Computed values

An O atom (bonded to 1 In, 1 Ga and 1 Zn; 3.04 Å from the defect) at an O vacancy (charge 0; the missing O was bonded to 1 In, 1 Ga and 2 Zn; nearest metals Ga at 1.6 Å, Zn at 1.9 Å, Zn at 2.5 Å, In at 2.5 Å and Ga at 3.5 Å) in amorphous InGaZnO4 generated with a cooling rate of 3 K/ps was studied in r²SCAN (remark: such values missed their lab check; a learned potential made the glass), where its nuclear quadrupole coupling constant C_Q of ¹⁷O equals 5.68 MHz and its quadrupole asymmetry parameter η equals 0.34. pyrrole adsorbed on bare monoclinic WO3(001) (coverage 0.92 per nm², intact) was studied in r2SCAN+rVV10, where its substrate deformation energy E_def,sub equals 0.19 eV, its deformation energy of the adsorbate equals 0.08 eV, its interaction energy between the distorted adsorbate and distorted surface equals -1.22 eV and its nonlocal dispersion contribution to the adsorption energy equals -0.40 eV. CHOH adsorbed on Ru(0001) with an O precoverage of 3.9 nm⁻² (1.02 nm² cell) was studied in rev-vdW-DF2, where its shortest C-Ru distance (adsorbate C, surface Ru) equals 2.05 angstrom, its shortest O-Ru distance (adsorbate O, surface Ru) equals 2.23 angstrom, its C–H bond length in the adsorbate equals 1.10 angstrom, its C–O bond length in the adsorbate equals 1.46 angstrom and its O–H bond length in the adsorbate equals 0.98 angstrom. Within r2SCAN+rVV10, NH3 on α-quartz SiO2(0001) with 9.7 geminal silanols per nm² (coverage 0.70 per nm², intact) is found to have a shortest hydrogen bond donated by surface O-H groups, H···N distance of 1.58 angstrom and a largest Δd(N-H) on adsorption of 0.005 angstrom. Within transition-state theory on PBE0-D3(BJ), the gas-phase reaction Bi(NHMe)3 → BiH(NHMe)2 + HN=CH2 (remark: not checked against measurements) is found to have a log10 of the high-pressure-limit unimolecular rate constant k∞ in s⁻¹ at 200 °C of -6.0, a log10 of the high-pressure-limit unimolecular rate constant k∞ in s⁻¹ at 300 °C of -2.7 and a log10 of the high-pressure-limit unimolecular rate constant k∞ in s⁻¹ at 400 °C of -0.3. Within r2SCAN+rVV10, hexafluoroacetylacetone (enol) adsorbed on fluorinated wurtzite ZnO(10-10), with 11.9 F per nm² (coverage 0.75 per nm², intact) (remark: the surface is metastable, as it has a lower form; at best metastable, as a reacted form is lower in r2SCAN+rVV10; a bond of the surface opens) is found to have a substrate deformation energy E_def,sub of 0.49 eV, a deformation energy of the adsorbate of 0.10 eV, an interaction energy between the distorted adsorbate and distorted surface of -1.59 eV and a nonlocal dispersion contribution to the adsorption energy of -0.39 eV. Within r2SCAN+rVV10, a Pca2_1 HfO2 (011) slab in vacuum (8 cation layers) (polar axis c, at +3% biaxial strain, with 1 × (OH⁻ added on the positive face and H⁺ added on the negative face) per 39 Å² cell) (remark: not checked against measurements) is found to have a mean Bader charge of the cations in cation layer 7 from the face the polarization points toward of 2.68 e and a mean Bader charge of the cations in cation layer 8 from the face the polarization points toward of 2.60 e. Hf(OEt)4 adsorbed on amorphous Al2O3 with 7.2 OH per nm² (coverage 0.45 per nm², intact) was studied in HSE06-D3//r2SCAN+rVV10 (remark: not checked against measurements; one small patch, and a learned potential made the glass; counts from the monomer, though the vapour can be largely dimers; the surface is metastable, as it has a lower form; a bond of the surface opens), where its adsorption energy (negative if bound) equals -2.74 eV. Within rev-vdW-DF2, solid-state Hf(NO3)4 (molecular crystal, space group P21/c, 4 formula units per primitive cell, hypothetical packing copied from the Ti analogue) is found to have a crystal density of 3.119 g cm⁻³, a lattice parameter (unique axis) of 13.606 angstrom and a lowest Γ-point optical phonon wavenumber of 18 cm^-1. Within transition-state theory on rev-vdW-DF2//r2SCAN+rVV10, the reaction N-H* + MoF6 → N-MoF5* + HF on amorphous Si3N4 functionalized with fluorine at 4.3 atoms/nm² and NH at 4.3 groups/nm² (1.16 nm² cell, gas at 10 Pa) (remark: not checked against measurements; its edge-sharing tetrahedra may be unusually reactive; one patch of a glass that a learned potential made; the slab has a lower form; with estimated vibrations) is found to have an Arrhenius activation energy for desorption of the gaseous product at 250 °C of 0.33 eV and a log10 k in s⁻¹ for the product desorption step at 250 °C of 13.0. the gas-phase dissociation CuF2 → CuF + F was studied in PBE0-D3(BJ)//ωB97X-D3(BJ) (remark: not checked against measurements), where its dissociation energy at 0 K equals 3.81 eV. Within r²SCAN, tetragonal (P42/nmc) ZrO2 with Sr on 6.25% of the cation sites and compensating vacancies on 3.12% of the O sites (clamped to the polar phase's (001) plane at 0% biaxial strain, in its own lowest orientation, one quasi-random Zr30Sr2O62 cell) (remark: the same calculation in r2SCAN+rVV10 missed its lab check; the tetragonal cell is distorted, and is tetragonal only on average) is found to have a mean static k value at fixed strain of 37.3, an ε⊥ at constant strain (4-fold axis in-plane) of 40.9, a minimum principal value of the static relative permittivity tensor at fixed strain of 23.5, an intermediate principal value of the clamped static dielectric tensor of 35.7 and a largest principal static dielectric constant at fixed strain of 52.9.